Calculated properties

SnGe7SeTe7 [#8] by PET-OMat-S (machine-learned potential) → bulk modulus 30 GPa
Ca2CoAu3 [#12] by r2SCAN → bulk modulus 84 GPa
Zn5Se4Te [R3m] by Stillinger-Weber (force field) → bulk modulus 74 GPa
lithium metaplumbate (Li2PbO3) [#36] by PBEsol → bulk modulus 57 GPa
MgPbSnSe3 [#156], at the lattice parameters of MgPbSnS3 by PBEsol → bulk modulus 92 GPa
Mn2Cr3GaS8 [R-3m] by r2SCAN (remark: not the ground state) → bulk modulus 90 GPa
FeWSe4 [#13] by PET-OMat-S (machine-learned potential) → bulk modulus 92 GPa
Pd5Cu2Sb [I4/mmm] by PET-OMat-S (machine-learned potential) → bulk modulus 150 GPa
Ti4AlC2O [P-6m2], on the lattice of Ti4GaC2O by MACE-MPA-0 (machine-learned potential) → bulk modulus 154 GPa
SrCaS4 [#125] by PET-OMAD-S (machine-learned potential) → bulk modulus 56 GPa
CoAg5 [#65] by SevenNet-l3i5 (machine-learned potential) (remark: not the ground state) → bulk modulus 120 GPa
CoCu5 [P4/mmm] by EAM (force field) → bulk modulus 133 GPa